Simulation summary

We ran HSE06 on Pb substituting for Cu in Cu2ZnSnS4 (I-42m) (1 in 10) and found that its theoretical width of the largest electronic gap close to EF is 1.016 eV and its theoretical gap between the highest occupied and lowest unoccupied levels is 0.000 eV.
We ran OFR2 on substitutional In on the Al site (site 1 of 6) in Al6Cu3Ru (P3m1) (1 in 18) and found that its N(E) within ~0.4 eV of EF is 0.217 states/eV per atom.
When Rb3O4F (I4/mmm) is calculated with OFR2 (remark: doubtful: it includes the strain energy of another functional's geometry), the formation enthalpy is -1.3 eV per atom.
When Co3NiAl4 (P4/mmm) is calculated with HSE12s, the N(E) within ~0.4 eV of EF is 0.234 states/eV per atom, the spin polarization around the Fermi energy is -15.63 % and the largest single-site spin moment (m_max) is 1.467 Bohr magnetons.
When a (001) slab of Pd6Pt2Nb (C2/m) (11.8 Å film) is calculated with HISS, the theoretical band-gap energy is 0.0 eV.
When a neutral missing Bi atom in potassium bismuth sulfide (KBiS2) (P-3m1) (36-atom cell, from the pure elements) is calculated with r2SCAN, the defect formation energy is 4.6 eV.
When Pd12Al3Cd (Im-3m) is calculated with r2SCAN, the volume is 15 Å³ per atom.
We ran PBEsol+DMFT on substitutional Co on the Si site in full-Heusler Fe2MnSi (1 in 8) and found that its long-time d-shell moment in the paramagnet (maximum over sites) is 2.572 Bohr magnetons and its instantaneous d-shell moment (maximum over sites) is 2.943 Bohr magnetons.
We ran HISS on substitutional vanadium on the Ge site in alpha-PbO2-type germania (1 in 8) (remark: doubtful) and found that its theoretical width of the largest electronic gap close to EF is 4.029 eV. In experiments on undoped GeO2 (amorphous), the optical gap is 5.63 eV.
When Sc8C3NS3 (R-3m) is calculated with r2SCAN+D3(BJ) (remark: doubtful: the average over energy may be far from the value at the Fermi level itself, and can even change the other way), the N(E) within ~0.4 eV of EF is 0.286 states/eV per atom.
We ran LDA on a (100) slab of Sn2Ti2Sc2O (I4/mmm) (10.3 Å film) and found that its theoretical band-gap energy is 0.0 eV.
We ran HISS+SOC on CuCNSe (R3m) and found that its theoretical band-gap energy is 3.5 eV.
When Pt2Ti2S5O3 (Cm) is calculated with HSEsol, the N(E) within ~0.4 eV of EF is 0.063 states/eV per atom.
When a (010) slab of InCd2CuSe4 (Cm) (10.5 Å film) is calculated with r2SCAN+D3(BJ), the electron affinity is 4.3 eV.
We ran rev-vdW-DF2 on substitutional Fe on the vanadium site in VMoSe3Te (P3m1) (1 in 4) and found that its N(E) within ~0.4 eV of EF is 0.306 states/eV per atom, its spin polarization around the Fermi energy is -0.68 %, its net spin magnetization integrated over the cell is 0.617 Bohr magnetons and its largest single-site spin moment (m_max) is 0.679 Bohr magnetons.
When a neutral missing Cu atom (11-fold site) in SnCu5As (P4/mmm) (28-atom cell, from the pure elements) is calculated with TM (remark: doubtful: it includes the strain energy of another functional's geometry), the defect formation energy is 0.3 eV.
When a neutral Se vacancy in Cd2SSe (I41/amd) (32-atom cell) is calculated with PBEsol, the N(E) within ~0.4 eV of EF is 0.117 states/eV per atom.
We ran PBEsol on a neutral missing La atom in Cu2Ag3La2 (C2/m) (28-atom cell) and found that its N(E) within ~0.4 eV of EF is 0.571 states/eV per atom.
When substitutional Zn on the Al site in AlIn5As6 (C2) (1 in 4) is calculated with PET-OMAD-S+D3(BJ) (machine-learned potential), the substitution energy is 0.7 eV.
We ran rev-vdW-DF2 on ZnAu4Mg3 (P4/mmm) and found that its N(E) within ~0.2 eV of EF is 0.246 states/eV per atom.
We ran WC on substitutional I on the Cl site (site 3 of 4) in SrCl4 (P-1) (1 in 24) and found that its theoretical width of the largest electronic gap close to EF is 2.034 eV and its theoretical gap between the highest occupied and lowest unoccupied levels is 2.034 eV.
We ran HSE06 on Ag4La3Ba (P4/mmm) and found that its N(E) within ~0.4 eV of EF is 0.743 states/eV per atom.
When an isolated sheet of VZr3S8 (R-3m) (2 layers) is calculated with PBEsol+SOC, the net magnetic moment μ is 0.1 μB per atom.
When a (001) slab of CrTi4N5 (I4/mmm) (10.4 Å film) is calculated with HISS (remark: not the ground state), the net magnetic moment μ is 0.3 μB per atom.
We ran PBEsol on a film, in (11-20) orientation, of PdRbF6 (about 8 Å thick (on the ordered crystal's own axes), with Br for the outermost F) and found that its theoretical band-gap energy is 0.0 eV.
We ran HSE06 on YbPd2Si (Pnma) and found that its N(E) within ~0.4 eV of EF is 0.429 states/eV per atom.
When Ru3Ca2O10 (C2/m) is calculated with PBEsol+DMFT, the long-time d-shell moment in the paramagnet (maximum over sites) is 0.834 Bohr magnetons, the instantaneous d-shell moment (maximum over sites) is 1.821 Bohr magnetons and the ratio of the quasiparticle effective mass to the band mass is 1.671.
We ran optB88-vdW on a film, in (110) orientation, of AgAuSc (about 7 Å thick, with Cd for the outermost Ag) and found that its electron work function is 4.4 eV.
We ran PBEsol on SnGeSi2O8 (Pm) and found that its direction-averaged optical dielectric constant is 4.002 and its mean long-wavelength refractive index is 2.001.
We ran PET-OMat-S (machine-learned potential) on CdCu2I4 (Fmm2) and found that its volume is 34 Å³ per atom.
When Sc substituting for Co in Heusler MnCo2Si (Fm-3m) (1 in 16) is calculated with PBEsol, the net spin magnetization integrated over the cell is 39.95 Bohr magnetons and the largest single-site spin moment (m_max) is 2.973 Bohr magnetons.
We ran PET-OMat-S (machine-learned potential) on Y4BSeS2 (Cmmm) and found that its formation enthalpy is -1.6 eV per atom.